{"compound": "Al solutes at the symmetric Σ11 (332)[1-10] tilt boundary in fcc Cu", "system": "substitutional at Cu site, 0.83 solute atoms/nm²", "method": "LAK + Landauer transport", "remark": "the same calculation in r2SCAN missed its lab check on pure metals' clean boundaries; may not be converged", "solute contribution to the specific grain boundary resistance [fΩ m²]": 0.002, "specific resistance [fΩ m²]": 0.189, "average probability of electron reflection [%]": 17.5, "Landauer conductance per unit area [×10¹⁵ S/m²]": 0.9246}